Calculated properties

Compound	Symmetry	System	Theory	Remark	Result
Ca6ZrS8	Fm-3m	-	r2SCAN	-	mean phonon frequency (Ca) 185 cm-1; mean phonon frequency (Zr) 156 cm-1; mean phonon frequency (S) 225 cm-1
monoclinic ZnTeO4	P2/c, #13	-	r2SCAN	-	volume 11 Å³/atom
orthorhombic anhydrous cadmium sulfate (CdSO4)	Cmcm, #63	-	r2SCAN	-	mean phonon frequency (Cd) 118 cm-1; mean phonon frequency (S) 681 cm-1; mean phonon frequency (O) 504 cm-1
rhombohedral TeSe2	R-3m, #166	-	r2SCAN+rVV10	-	percent change of axes for 1 percent of volume (a) 0.16; percent change of axes for 1 percent of volume (c) 0.69
monoclinic Y2ScAlO6	P2_1/c, #14	absolute temperature 300 K	r2SCAN	-	lattice thermal conductivity (a) 6.9 W/(m K); lattice thermal conductivity (b) 6.4 W/(m K); lattice thermal conductivity (c) 6.9 W/(m K)
rhombohedral Zn2GaCr3Te8	R-3m, #166	-	r2SCAN+rVV10	-	vibrational free energy (50 K) 25 meV/atom; vibrational free energy (100 K) 20 meV/atom; vibrational free energy (200 K) -4 meV/atom; vibrational free energy (298 K) -38 meV/atom; vibrational free energy (600 K) -188 meV/atom; vibrational free energy (1000 K) -447 meV/atom
rock-salt SrS	Fm-3m	electrons	r2SCAN + spin-orbit coupling	-	highest power factor over relaxation time (300 K) 10 ×10¹⁰ W/(m K² s); highest power factor over relaxation time (600 K) 29 ×10¹⁰ W/(m K² s); highest power factor over relaxation time (900 K) 52 ×10¹⁰ W/(m K² s)
trigonal CsW3Br3Cl4	P-31c, #163	-	r2SCAN+U+rVV10	-	highest phonon frequency 327 cm-1; mean phonon frequency 159 cm-1; Debye temperature of the mean phonon frequency 306 K; widest phonon gap 37 cm-1; zero point energy 29.7 meV/atom; isochoric specific heat at 298 K 0.242 J/(g K)
SrZrSi3O9	P-6c2	at 600 K	r2SCAN	-	lattice thermal conductivity within one 100 nm grain (a) 1.5 W/(m K); lattice thermal conductivity within one 100 nm grain (b) 1.5 W/(m K); lattice thermal conductivity within one 100 nm grain (c) 2.0 W/(m K)
monoclinic Ca2GaTaO6	P2_1/c, #14	-	r2SCAN	-	highest phonon frequency 827 cm-1; mean phonon frequency 345 cm-1; Debye temperature of the mean phonon frequency 661 K; widest phonon gap 106 cm-1; zero point energy 64.1 meV/atom; isochoric specific heat at 298 K 0.456 J/(g K)
BaSe3	P-421m	-	HSE06 + spin-orbit coupling	-	undoped Seebeck coefficient (900 K) -600 μV/K
SbP3O9	Cc	holes	r2SCAN + spin-orbit coupling	The holes are so heavy that they may hop rather than move in bands, which the calculation assumes	highest power factor over relaxation time (300 K) 5.7 ×10¹⁰ W/(m K² s); highest power factor over relaxation time (600 K) 5.2 ×10¹⁰ W/(m K² s); highest power factor over relaxation time (900 K) 4.1 ×10¹⁰ W/(m K² s)
Nb2Te3O11	P21212	-	HSE06	-	electronic permittivity 4.22; refractive index 2.05; birefringence 0.172; reflectance below the gap 0.119; electronic polarisability 30.6 Å³ per formula unit
tetragonal ScPd6Sb	P4/mmm, #123	-	PBEsol + spin-orbit coupling	-	highest phonon energy 28 meV
wurtz-stannite Cu2MgSiSe4	-	-	r2SCAN	-	percent change of axes for 1 percent of volume (a) 0.33; percent change of axes for 1 percent of volume (b) 0.37; percent change of axes for 1 percent of volume (c) 0.29
monoclinic NiMnFeS3	P2_1/m, #11	absolute temperature 300 K	r2SCAN+rVV10	metallic, and in good metals electrons carry most of the heat; the lattice part leaves out scattering by electrons, so may be too high	lattice thermal conductivity within one 100 nm grain (a) 1.4 W/(m K); lattice thermal conductivity within one 100 nm grain (b) 3.0 W/(m K); lattice thermal conductivity within one 100 nm grain (c) 2.0 W/(m K)